DFT results

Task: estimate the LDA result for Mg2Zr2Hg in I4/mmm.
Answer: density of states within about 0.2 eV of the Fermi energy 0.931 states/eV per atom

Q: What does r²SCAN give for Ba2Sr2Pd in P4/mmm?
A: The density of states within about 0.2 eV of the Fermi energy is 0.768 states/eV per atom, the Drude plasma energy ħω_p averaged over directions is 2.481 eV, the ω$_{p}$ (basal plane) is 2.627 eV, the ħω_p,c is 2.160 eV, the orientationally averaged ρλ figure of merit is 32.92 10⁻¹⁶ Ω m² and the resistivity–mean free path product in the basal plane is 29.19 10⁻¹⁶ Ω m².

Q: What does HSE06 give for Cs2KPdCl5F in Cm (remark: doubtful: the average over energy may be far from the value at the Fermi level itself, and can even change the other way)?
A: The density of states within about 0.2 eV of the Fermi energy is 0.504 states/eV per atom.

Task: estimate the r²SCAN+SOC result for GaZn$_{2}$AlSr in Imm2.
Answer: density of states within about 0.2 eV of the Fermi energy 0.313 states/eV per atom

Task: estimate the r²SCAN result for Ge$_{2}$SiC in P3m1.
Answer: density of states within about 0.2 eV of the Fermi energy 0.131 states/eV per atom

Q: What does r²SCAN give for B2 MnNi in Pm$\bar{3}$m (+4.5% strain along [111], no Poisson relaxation)?
A: The density of states within about 0.2 eV of the Fermi energy is 0.497 states/eV per atom, the Fermi-surface average of v$_{F}$ is 4.398 10⁵ m/s, the spin polarization ratio near the Fermi energy is -35.56 %, the highest spin moment of any atom is 3.929 Bohr magnetons, the elastic strain energy is 22.77 meV/atom and the axial stress under uniaxial loading (tensile positive) is 12.05 GPa.

Q: What does WC give for CdHg$_{3}$SSe$_{3}$ in R3m?
A: The density of states within about 0.2 eV of the Fermi energy is 0.465 states/eV per atom.

Q: What does LDA give for Al$_{5}$Sr in F$\bar{4}$3m (constrained to the SrMg$_{5}$ lattice) (remark: doubtful)?
A: The density of states within about 0.2 eV of the Fermi energy is 0.599 states/eV per atom.

Task: estimate the LDA result for Cd$_{5}$SSe$_{3}$Te in R3m.
Answer: density of states within about 0.2 eV of the Fermi energy 0.203 states/eV per atom

Task: estimate the TM result for Fe$_{7}$Pd$_{2}$ in P$\bar{3}$1m (constrained to the Co$_{2}$Fe$_{7}$ lattice).
Answer: density of states within about 0.2 eV of the Fermi energy 1.075 states/eV per atom, spin polarization ratio near the Fermi energy 11.01 % and highest spin moment of any atom 1.946 Bohr magnetons

Task: estimate the PBEsol result for Cu$_{2}$MgBaP$_{2}$ in P$\bar{3}$m1 (-0.5% biaxial strain parallel to (11$\bar{2}$0)).
Answer: density of states within about 0.2 eV of the Fermi energy 0.105 states/eV per atom, elastic strain energy 0.451 meV/atom and mean in-plane stress σ$_{∥}$ (positive = tensile) -0.815 GPa

Q: What does LDA give for Al$_{2}$CdZn$_{2}$ in I4/mmm?
A: The density of states within about 0.2 eV of the Fermi energy is 0.352 states/eV per atom.

Q: What does HSE06 give for RhCa$_{2}$N$_{2}$ in I4/mmm?
A: The density of states within about 0.2 eV of the Fermi energy is 0.516 states/eV per atom.

Q: What does rev-vdW-DF2 give for Al$_{2}$PtMo in P4/mmm (-3% biaxial strain parallel to (001))?
A: The density of states within about 0.2 eV of the Fermi energy is 0.769 states/eV per atom, the Fermi-surface average of v$_{F}$ is 2.973 10⁵ m/s, the elastic strain energy is 10.31 meV/atom and the mean in-plane stress σ$_{∥}$ (positive = tensile) is -4.027 GPa.

Task: estimate the r²SCAN+SOC result for Cu$_{5}$Nb in F$\bar{4}$3m.
Answer: density of states within about 0.2 eV of the Fermi energy 0.483 states/eV per atom

Q: What does HSE06 give for NiCuMo$_{2}$ in Pmm2 (constrained to the Mo$_{2}$IrNi lattice)?
A: The density of states within about 0.2 eV of the Fermi energy is 0.481 states/eV per atom and the Fermi-surface average of v$_{F}$ is 4.586 10⁵ m/s.

Task: estimate the r²SCAN result for SnZrScN in P6$_{3}$mc.
Answer: density of states within about 0.2 eV of the Fermi energy 0.377 states/eV per atom

Task: estimate the HSE06 result for HfAuAl in P63/mmc.
Answer: density of states within about 0.2 eV of the Fermi energy 0.418 states/eV per atom, arithmetic mean of the Voigt and Reuss shear moduli 74.89 GPa, isotropic Young's modulus in the Voigt–Reuss–Hill (VRH) scheme 191.3 GPa, elastic stiffness coefficient c$_{11}$ 262.5 GPa, elastic stiffness coefficient c$_{12}$ 93.46 GPa and elastic stiffness coefficient c$_{13}$ 104.7 GPa

Q: What does r²SCAN+rVV10 give for GaZnPdRh in F$\bar{4}$3m?
A: The density of states within about 0.2 eV of the Fermi energy is 0.432 states/eV per atom and the Fermi-surface average of v$_{F}$ is 5.399 10⁵ m/s.

Q: What does LDA give for rocksalt gallium(II) telluride?
A: The density of states within about 0.2 eV of the Fermi energy is 0.379 states/eV per atom and the Fermi-surface average of v$_{F}$ is 12.01 10⁵ m/s.

Task: estimate the optB86b-vdW result for CuCaSi$_{3}$ in I4mm.
Answer: density of states within about 0.2 eV of the Fermi energy 0.207 states/eV per atom

Q: What does WC give for Al$_{2}$Cu$_{3}$Y in P6/mmm?
A: The density of states within about 0.2 eV of the Fermi energy is 0.453 states/eV per atom.

Task: estimate the PBEsol result for NiCaC$_{2}$ in Amm2.
Answer: density of states within about 0.2 eV of the Fermi energy 0.176 states/eV per atom, Fermi-surface average of v$_{F}$ 2.062 10⁵ m/s, arithmetic mean of the Voigt and Reuss shear moduli 79.12 GPa, isotropic Young's modulus in the Voigt–Reuss–Hill (VRH) scheme 195.0 GPa, Poisson's ratio ν$_{H}$ in the Hill approximation 0.232 and aggregate compressional wave velocity V$_{P}$ 7.375 km/s

Task: estimate the r²SCAN+SOC result for Hg$_{2}$PdY$_{3}$ in P$\bar{3}$m1.
Answer: density of states within about 0.2 eV of the Fermi energy 0.527 states/eV per atom

Q: What does PBEsol give for Co$_{2}$NbB$_{4}$ in Immm?
A: The density of states within about 0.2 eV of the Fermi energy is 0.285 states/eV per atom, the arithmetic mean of the Voigt and Reuss shear moduli is 205.6 GPa, the isotropic Young's modulus in the Voigt–Reuss–Hill (VRH) scheme is 504.9 GPa, the Poisson's ratio ν$_{H}$ in the Hill approximation is 0.228, the aggregate compressional wave velocity V$_{P}$ is 8.962 km/s and the aggregate shear-wave velocity V$_{S}$ is 5.319 km/s.

Q: What does PBEsol give for GaHf$_{4}$P in I422?
A: The density of states within about 0.2 eV of the Fermi energy is 0.409 states/eV per atom, the arithmetic mean of the Voigt and Reuss shear moduli is 99.97 GPa, the isotropic Young's modulus in the Voigt–Reuss–Hill (VRH) scheme is 243.9 GPa, the elastic stiffness coefficient c$_{11}$ is 261.3 GPa, the elastic stiffness coefficient c$_{12}$ is 89.00 GPa and the elastic stiffness coefficient c$_{13}$ is 82.99 GPa.

Q: What does HSE06 give for Sr2Au3Ga in Pmm2?
A: The density of states within about 0.2 eV of the Fermi energy is 0.417 states/eV per atom, the arithmetic mean of the Voigt and Reuss shear moduli is 15.05 GPa, the isotropic Young's modulus in the Voigt–Reuss–Hill (VRH) scheme is 40.75 GPa, the Poisson's ratio ν$_{H}$ in the Hill approximation is 0.354, the aggregate compressional wave velocity V$_{P}$ is 2.719 km/s and the aggregate shear-wave velocity V$_{S}$ is 1.294 km/s.

Task: estimate the PBEsol+D3(BJ) result for titanium monoselenide (TiSe) in P6$_{3}$/mmc (+0.5% uniaxial deformation along [0001]).
Answer: density of states within about 0.2 eV of the Fermi energy 0.486 states/eV per atom, Fermi-surface average of v$_{F}$ 2.566 10⁵ m/s, elastic strain energy 0.283 meV/atom and axial stress under uniaxial loading (tensile positive) 1.136 GPa

Q: What does LAK give for RuMo in P4/nmm?
A: The density of states within about 0.2 eV of the Fermi energy is 1.021 states/eV per atom and the Fermi-surface average of v$_{F}$ is 3.471 10⁵ m/s.

Q: What does PBEsol give for RbCu4P3 in R-3m?
A: The density of states within about 0.2 eV of the Fermi energy is 0.452 states/eV per atom, the arithmetic mean of the Voigt and Reuss shear moduli is 29.20 GPa, the isotropic Young's modulus in the Voigt–Reuss–Hill (VRH) scheme is 76.90 GPa, the elastic stiffness coefficient c$_{11}$ is 115.5 GPa, the elastic stiffness coefficient c$_{12}$ is 61.85 GPa and the elastic stiffness coefficient c$_{13}$ is 37.99 GPa.

Q: What does PBEsol+SOC give for PtTe in P63/mmc?
A: The density of states within about 0.2 eV of the Fermi energy is 0.577 states/eV per atom.

Task: estimate the HSE06 result for Au$_{3}$V$_{2}$Nb in P4/mmm (constrained to the NbV$_{2}$Rh$_{3}$ lattice).
Answer: density of states within about 0.2 eV of the Fermi energy 0.572 states/eV per atom